## the gas-phase dissociative electron attachment e⁻ + LaCl2(SMe) → LaCl(SMe) + Cl⁻
B2GP-PLYP-D3(BJ)//ωB97X-D3(BJ) results
remark: not checked against measurements
thermochemical threshold E$_{th}$(0 K): 1.76 eV

## process HfH$_{2}$Cl$_{2}$(g) + e⁻ → HfHCl$_{2}$(g) + H⁺(g) + 2e⁻
PBE0-D3(BJ)//ωB97X-D3(BJ) results
remark: not checked against measurements
thermochemical threshold E$_{th}$(0 K): 16.81 eV

## process AsFCl(g) + e⁻ → AsF(g) + Cl⁺(g) + 2e⁻
r2SCAN-D4//ωB97X-D3(BJ) results
remark: not checked against measurements
thermochemical threshold E$_{th}$(0 K): 16.42 eV

## process CoBr(CO)$_{3}$(g) + e⁻ → Co(CO)$_{3}$(g) + Br⁺(g) + 2e⁻
ωB97M-V//ωB97X-D3(BJ) results
remark: not checked against measurements; a ground state's spin is unsure
thermochemical threshold E$_{th}$(0 K): 14.75 eV

## gas-phase dissociative ionization e⁻ + Ta(NtBu)(NEt2)3 → Ta(NtBu)(NEt2)2⁺ (rearranged) + NEt2 + 2 e⁻
B2GP-PLYP-D3(BJ)//ωB97X-D3(BJ) results
remark: not checked against measurements
thermochemical threshold E$_{th}$(0 K): 9.51 eV

## gas-phase dissociative ionization e⁻ + MnMe(CO)4 → Mn(CO)4 + CH3⁺ + 2 e⁻
ωB97M-V//ωB97X-D3(BJ) results
remark: not checked against measurements; a ground state's spin is unsure
thermochemical threshold E$_{th}$(0 K): 12.08 eV

## reaction AlH$_{2}$(NH$_{2}$)(g) + e⁻ → AlH(NH$_{2}$)⁺(g) + H⁻(g) + e⁻
r2SCAN-D4//ωB97X-D3(BJ) results
remark: not checked against measurements
thermochemical threshold E$_{th}$(0 K): 9.81 eV

## reaction IrS$_{2}$(g) + e⁻ → IrS⁺(g) + S⁻(g) + e⁻
ωB97M-V//ωB97X-D3(BJ) results
remark: not checked against measurements; unsure, as CCSD(T) disagrees; spin-contaminated
thermochemical threshold E$_{th}$(0 K): 10.48 eV

## gas-phase dissociative electron attachment e⁻ + Si(O)HMe → Si(O)Me + H⁻
PBE0-D3(BJ)//ωB97X-D3(BJ) results
remark: not checked against measurements
thermochemical threshold E$_{th}$(0 K): 2.82 eV

## gas-phase dissociative ionization e⁻ + PHEt → PEt + H⁺ + 2 e⁻
r2SCAN-D4//ωB97X-D3(BJ) results
remark: not checked against measurements
thermochemical threshold E$_{th}$(0 K): 16.78 eV

## process InCl(NH$_{3}$)(g) + e⁻ → In(NH$_{3}$)(g) + Cl⁺(g) + 2e⁻
CCSD(T)//ωB97X-D3(BJ) results
remark: not checked against measurements
thermochemical threshold E$_{th}$(0 K): 17.43 eV

## the gas-phase dissociative electron attachment e⁻ + 4-NCC6H4NH2 → C7H4N⁻ (SMILES N#Cc1cc[c]cc1) + NH2, parent molecule: 4-aminobenzonitrile
CCSD(T)//ωB97X-D3(BJ) results
remark: not checked against measurements
thermochemical threshold E$_{th}$(0 K): 2.69 eV

## gas-phase dissociative electron attachment e⁻ + HfF4(SMe2) → HfF3(SMe2)⁻ (as loosely held pieces) + F
r2SCAN-D4//ωB97X-D3(BJ) results
remark: not checked against measurements
thermochemical threshold E$_{th}$(0 K): 6.40 eV

## ion-pair production in the gas phase (e + CHF=CH → C$_{2}$HF⁺ + H⁻ + e), parent molecule: 2-fluorovinyl radical
PBE0-D3(BJ)//ωB97X-D3(BJ) results
remark: not checked against measurements
thermochemical threshold E$_{th}$(0 K): 12.53 eV

## dissociation of an isolated SiFCl$_{2}$Br molecule into SiFClBr and Cl⁻ upon capture of a free electron
ωB97M-V//ωB97X-D3(BJ) results
remark: not checked against measurements
thermochemical threshold E$_{th}$(0 K): 1.22 eV

## gas-phase dissociative ionization e⁻ + iPrCpH → C5H5 (SMILES [C]1=CC=CC1) + iPr⁺ + 2 e⁻, parent molecule: 1-isopropylcyclopentadiene
ωB97M-V//ωB97X-D3(BJ) results
thermochemical threshold E$_{th}$(0 K): 11.71 eV

## H-loss channel forming CF$_{3}$CHCF$_{3}$⁻ in DEA to gaseous CF$_{3}$CH$_{2}$CF$_{3}$, parent molecule: 1,1,1,3,3,3-hexafluoropropane
PBE0-D3(BJ)//ωB97X-D3(BJ) results
remark: not checked against measurements
thermochemical threshold E$_{th}$(0 K): 1.86 eV

## process WSF$_{3}$(g) + e⁻ → WF$_{3}$(g) + S⁺(g) + 2e⁻
ωB97M-V//ωB97X-D3(BJ) results
remark: not checked against measurements; a ground state's spin is unsure
thermochemical threshold E$_{th}$(0 K): 15.21 eV

## e + MoBr(CO)4 → CO + MoBr(CO)3+ + 2e (dissociative ionization, gas phase)
ωB97M-V//ωB97X-D3(BJ) results
remark: not checked against measurements; far from the other functionals
thermochemical threshold E$_{th}$(0 K): 9.10 eV

## gas-phase dissociative electron attachment e⁻ + GaH2Ph → GaHPh⁻ + H
CCSD(T)//ωB97X-D3(BJ) results
remark: not checked against measurements
thermochemical threshold E$_{th}$(0 K): 2.08 eV

## Br-loss channel forming TiBr⁻ in DEA to gaseous TiBr$_{2}$
B2GP-PLYP-D3(BJ)//ωB97X-D3(BJ) results
remark: not checked against measurements
thermochemical threshold E$_{th}$(0 K): 3.24 eV

## dissociative electron ionisation of an isolated RuCl3Br molecule giving neutral RuCl2Br, Cl⁺ and 2 outgoing electrons
CCSD(T)//ωB97X-D3(BJ) results
remark: not checked against measurements; some of this molecule's thresholds have a large triples correction; a ground state's spin is unsure
thermochemical threshold E$_{th}$(0 K): 15.29 eV

## gas-phase DI channel e⁻ + AuF$_{2}$ → 2e⁻ + AuF⁺ + F
PBE0-D3(BJ)//ωB97X-D3(BJ) results
remark: not checked against measurements
thermochemical threshold E$_{th}$(0 K): 13.92 eV

## the gas-phase ion-pair formation e⁻ + SeS2 → SeS⁺ + S⁻ + e⁻
CCSD(T)//ωB97X-D3(BJ) results
remark: not checked against measurements
thermochemical threshold E$_{th}$(0 K): 9.33 eV